Simulation summary

According to PET-OMAD-S (machine-learned potential), ordered W0.75Mo0.25O3 in I4mm (uniaxial strain ∥ [100]: -2.4%) has an energy relative to the unstrained cell of 12.02 meV/atom and a uniaxial stress, positive in tension of -11.42 GPa.
According to PET-OMat-S+D3(BJ) (machine-learned potential), ordered In0.875Ga0.125Se0.5S0.5 in P3m1 (uniaxial strain ∥ [0001]: -1.5%) has an energy relative to the unstrained cell of 0.724 meV/atom and a uniaxial stress, positive in tension of -0.597 GPa.
According to HSE06, TaWMo4CuIr in Pmm2 (under biaxial strain of +1% in the (010) plane) has an energy relative to the unstrained cell of 4.992 meV/atom and a mean in-plane stress, positive in tension of 5.395 GPa.
According to MS0, zinc-blende mercury(II) selenide (sheared by +2.4% between the [110] and [001] axes) has an energy relative to the unstrained cell of 1.211 meV/atom and a shear stress of 0.560 GPa.
According to PBEsol, BeO in P42/mnm (+1% biaxial strain in the (001) plane) has an energy relative to the unstrained cell of 1.646 meV/atom and a mean in-plane stress, positive in tension of 4.022 GPa.
According to r2SCAN, ordered CuInSe1.75S0.25 in Imm2 (uniaxial strain ∥ [010]: -1.2%) has an energy relative to the unstrained cell of 0.844 meV/atom and a uniaxial stress, positive in tension of -0.869 GPa.
According to PET-OMat-S+D3(BJ) (machine-learned potential), ordered In0.625Al0.375P0.5Sb0.5 in R3m (under biaxial strain of +0.8% in the (0001) plane) has an energy relative to the unstrained cell of 1.147 meV/atom and a mean in-plane stress, positive in tension of 0.819 GPa.
At the PET-OMAD-S (machine-learned potential) level, CsCl-type RuGa (under biaxial strain of +1.5% in the (001) plane) shows an energy relative to the unstrained cell of 5.190 meV/atom and a mean in-plane stress, positive in tension of 4.084 GPa.
According to r2SCAN, ordered InP0.5As0.5 in Pm (under biaxial strain of +0.8% in the (001) plane) has an energy relative to the unstrained cell of 1.433 meV/atom and a mean in-plane stress, positive in tension of 1.051 GPa.
According to rev-vdW-DF2, Hg2SO4 (dimercury sulfate) in P2/c (-2.4% [010] uniaxial strain, lateral dimensions fixed) has an energy relative to the unstrained cell of 1.847 meV/atom and a uniaxial stress, positive in tension of -1.085 GPa.
According to PBEsol, Sc2Se3 (scandium sesquiselenide) in Fddd (+2% biaxial strain in (001), no Poisson relaxation) has an energy relative to the unstrained cell of 6.080 meV/atom and a mean in-plane stress, positive in tension of 2.245 GPa.
At the PBEsol+D3(BJ) level, AgCuIn2S4 in I-42m (sheared by +3.38% between the [001] and [110] axes) shows an energy relative to the unstrained cell of 2.079 meV/atom and a shear stress of 0.930 GPa.